{"compound": "Ir-Co-Pt-Al compound Ir2Co2PtAl5", "space_group": "C2/m", "method": "r²SCAN", "D(E) averaged from about 0.2 eV below to about 0.2 eV above EF [states/eV per atom]": 0.310}